Sc3BSn [Pm-3m]
functional: DFT-PBEsol
Hill-averaged shear modulus GH: 73.04 GPa
Hill-averaged Young's modulus: 171.9 GPa
C11: 208.1 GPa
C12: 29.05 GPa
C44: 63.72 GPa
νH: 0.177

ordered Sr0.5Ca0.5O [I41/amd]
functional: rigid-ion Morse (force field)
Hill-averaged shear modulus GH: 51.07 GPa
Hill-averaged Young's modulus: 129.6 GPa
ΔE relative to R-3m: 12.16 meV per atom
νH: 0.268
polycrystalline longitudinal sound velocity: 6.100 km s⁻¹
polycrystalline transverse sound velocity: 3.433 km s⁻¹

AuNaS2 [C2/m]
functional: DFT-PBEsol
Hill-averaged shear modulus GH: 13.37 GPa
Hill-averaged Young's modulus: 35.68 GPa
νH: 0.334
polycrystalline longitudinal sound velocity: 3.207 km s⁻¹
polycrystalline transverse sound velocity: 1.600 km s⁻¹

In3AuP2Te2 [P-4m2]
functional: DFT (LDA)
Hill-averaged shear modulus GH: 21.38 GPa
Hill-averaged Young's modulus: 57.54 GPa
C11: 91.70 GPa
C12: 40.43 GPa
C13: 52.83 GPa
C33: 82.29 GPa

ordered In0.6Ga0.4As0.4Sb0.6 [R3m]
functional: DFT-PBEsol
Hill-averaged shear modulus GH: 25.47 GPa
Hill-averaged Young's modulus: 65.41 GPa
C11: 87.99 GPa
C12: 34.05 GPa
C13: 28.47 GPa
C33: 96.90 GPa

Ca2O5I [C2]
functional: SevenNet-0 (machine-learned potential)
Hill-averaged shear modulus GH: 26.71 GPa
Hill-averaged Young's modulus: 70.39 GPa
νH: 0.318
polycrystalline longitudinal sound velocity: 5.259 km s⁻¹
polycrystalline transverse sound velocity: 2.718 km s⁻¹
Debye temperature from elastic constants: 356.0 K

SrCu4Ag [R3m]
functional: MACE-MPA-0 (machine-learned potential)
Hill-averaged shear modulus GH: 19.08 GPa
Hill-averaged Young's modulus: 51.49 GPa
frequency of the highest optical mode at Γ in the computed cell: 223.0 cm⁻¹
E_mix (ref. SrAg5 and SrCu5, both F-43m): 23.79 meV per atom
νH: 0.349
polycrystalline longitudinal sound velocity: 3.417 km s⁻¹

RhTiLiSi [F-43m]
functional: PET-OMAD-S (machine-learned potential)
Hill-averaged shear modulus GH: 72.47 GPa
Hill-averaged Young's modulus: 187.8 GPa
C11: 203.8 GPa
C12: 127.9 GPa
C44: 111.5 GPa
νH: 0.296

Mg4PbSe5 [Imm2]
functional: DFT-PBEsol
Hill-averaged shear modulus GH: 6.32 GPa
Hill-averaged Young's modulus: 18.07 GPa
νH: 0.429
polycrystalline longitudinal sound velocity: 3.526 km s⁻¹
polycrystalline transverse sound velocity: 1.240 km s⁻¹

Lu2C3N6 [C2/m]
functional: PET-MAD-S 1.6 (machine-learned potential)
Hill-averaged shear modulus GH: 47.14 GPa
Hill-averaged Young's modulus: 123.3 GPa
νH: 0.307
polycrystalline longitudinal sound velocity: 5.386 km s⁻¹
polycrystalline transverse sound velocity: 2.840 km s⁻¹
Debye temperature from elastic constants: 411.3 K

AlGaNAs [P-4m2]
functional: PET-OMat-S (machine-learned potential)
Hill-averaged shear modulus GH: 51.18 GPa
Hill-averaged Young's modulus: 130.7 GPa
C11: 184.2 GPa
C12: 34.08 GPa
C13: 74.91 GPa
C33: 141.9 GPa

Sr2ZrPbO6 [Pm]
functional: SevenNet-0 (machine-learned potential)
Hill-averaged shear modulus GH: 21.56 GPa
Hill-averaged Young's modulus: 57.32 GPa
νH: 0.329
polycrystalline longitudinal sound velocity: 4.187 km s⁻¹
polycrystalline transverse sound velocity: 2.113 km s⁻¹
Debye temperature from elastic constants: 261.7 K

SrLiP [P4/nmm]
functional: PET-OMat-S (machine-learned potential)
Hill-averaged shear modulus GH: 32.22 GPa
Hill-averaged Young's modulus: 77.71 GPa
C11: 95.96 GPa
C12: 15.21 GPa
C13: 28.92 GPa
C33: 61.86 GPa

Co4MoTa [F-43m]
functional: SevenNet-l3i5 (machine-learned potential)
Hill-averaged shear modulus GH: 94.14 GPa
Hill-averaged Young's modulus: 248.0 GPa
C11: 324.5 GPa
C12: 176.9 GPa
C44: 110.8 GPa
νH: 0.317

PtSr2Ge [Amm2]
functional: PET-OMAD-S (machine-learned potential)
Hill-averaged shear modulus GH: 19.60 GPa
Hill-averaged Young's modulus: 51.63 GPa
νH: 0.317
polycrystalline longitudinal sound velocity: 3.306 km s⁻¹
polycrystalline transverse sound velocity: 1.712 km s⁻¹
Debye temperature from elastic constants: 189.1 K

Ta2ZnO6 [Imm2]
functional: MACE-MPA-0 (machine-learned potential)
Hill-averaged shear modulus GH: 70.61 GPa
Hill-averaged Young's modulus: 186.2 GPa
νH: 0.319
polycrystalline longitudinal sound velocity: 5.854 km s⁻¹
polycrystalline transverse sound velocity: 3.019 km s⁻¹
Debye temperature from elastic constants: 434.1 K

WVN2 [Pmm2]
functional: PET-OMAD-S (machine-learned potential)
Hill-averaged shear modulus GH: 185.2 GPa
Hill-averaged Young's modulus: 469.9 GPa
νH: 0.269
polycrystalline longitudinal sound velocity: 7.056 km s⁻¹
polycrystalline transverse sound velocity: 3.969 km s⁻¹
Debye temperature from elastic constants: 625.6 K

ordered In0.5Al1.5BP3 [P3m1]
functional: PET-OMat-S (machine-learned potential)
Hill-averaged shear modulus GH: 46.48 GPa
Hill-averaged Young's modulus: 118.7 GPa
C11: 137.6 GPa
C12: 52.55 GPa
C13: 52.25 GPa
C33: 223.6 GPa

ordered Zn0.5Hg0.5SnP1.5Sb0.5 [P1]
functional: PET-OMAD-S (machine-learned potential)
Hill-averaged shear modulus GH: 27.15 GPa
Hill-averaged Young's modulus: 70.83 GPa
νH: 0.304
polycrystalline longitudinal sound velocity: 4.062 km s⁻¹
polycrystalline transverse sound velocity: 2.155 km s⁻¹
Debye temperature from elastic constants: 243.6 K

ordered HgS0.25Se0.75 [Pm]
functional: DFT-PBEsol
Hill-averaged shear modulus GH: 14.07 GPa
Hill-averaged Young's modulus: 38.77 GPa
frequency of the highest optical mode at Γ in the computed cell: 246.0 cm⁻¹
νH: 0.378
polycrystalline longitudinal sound velocity: 3.001 km s⁻¹
polycrystalline transverse sound velocity: 1.330 km s⁻¹

Au3VS2Te2 [Cmm2]
functional: PET-MAD-S 1.6 (machine-learned potential)
Hill-averaged shear modulus GH: 14.87 GPa
Hill-averaged Young's modulus: 39.25 GPa
νH: 0.320
polycrystalline longitudinal sound velocity: 2.750 km s⁻¹
polycrystalline transverse sound velocity: 1.415 km s⁻¹
Debye temperature from elastic constants: 157.5 K

Na3ClF2 [P-3m1]
functional: DFT-PBEsol
Hill-averaged shear modulus GH: 23.00 GPa
Hill-averaged Young's modulus: 57.43 GPa
C11: 67.40 GPa
C12: 24.54 GPa
C13: 24.22 GPa

Ga6NP4As [P3m1]
functional: DFT-PBEsol
Hill-averaged shear modulus GH: 46.72 GPa
Hill-averaged Young's modulus: 118.9 GPa
C11: 149.2 GPa
C12: 61.33 GPa
C13: 45.31 GPa
C33: 183.7 GPa

K4IBrCl2F4 [Amm2]
functional: SevenNet-0 (machine-learned potential)
Hill-averaged shear modulus GH: 3.90 GPa
Hill-averaged Young's modulus: 10.85 GPa
frequency of the highest optical mode at Γ in the computed cell: 357.4 cm⁻¹
E_mix (ref. K2BrClF2 and K2IClF2, both I4mm): -2.279 meV per atom
νH: 0.392
polycrystalline longitudinal sound velocity: 2.807 km s⁻¹